tetragonal sodium thallium magnesium fluoride (NaTlMgF6) (space group P42nm) | r²SCAN + SOC | valence-band spin-splitting energy: 0.00 meV | magnitude of the conduction-band spin splitting: 0.00 meV
LiPbI3 (space group P21/m) | r²SCAN + SOC | valence-band spin-splitting energy: 0.00 meV | valence-band spin-splitting constant: 0.00 eV Å | magnitude of the conduction-band spin splitting: 0.00 meV | spin-splitting parameter α of the conduction band: 0.00 eV Å
Zr4O5N2 (space group P1) | r²SCAN + SOC | valence-band spin-splitting energy: 0.00 meV | magnitude of the conduction-band spin splitting: 0.00 meV
rhombohedral Li3Ag(NO3)4 (space group R32) | r²SCAN + SOC | valence-band spin-splitting energy: 110 meV | magnitude of the conduction-band spin splitting: 0.00 meV
tetragonal Cd2SbAt (space group I-42d) | r²SCAN + SOC | valence-band spin-splitting energy: 1 meV | valence-band spin-splitting constant: 0.23 eV Å | magnitude of the conduction-band spin splitting: 1 meV | spin-splitting parameter α of the conduction band: 0.22 eV Å
rhombohedral rubidium gold antimonide (Rb3Au3Sb2) (space group R-3m) | r²SCAN + SOC | valence-band spin-splitting energy: 0.00 meV | valence-band spin-splitting constant: 0.00 eV Å | magnitude of the conduction-band spin splitting: 0.00 meV | spin-splitting parameter α of the conduction band: 0.00 eV Å
monoclinic manganese disulfide (space group P21/c) | r²SCAN + SOC | valence-band spin-splitting energy: 0.00 meV | valence-band spin-splitting constant: 0.00 eV Å | magnitude of the conduction-band spin splitting: 0.00 meV | spin-splitting parameter α of the conduction band: 0.00 eV Å
ScSnNbO6 (space group P42nm) | r²SCAN + SOC | valence-band spin-splitting energy: 0.00 meV | magnitude of the conduction-band spin splitting: 0.00 meV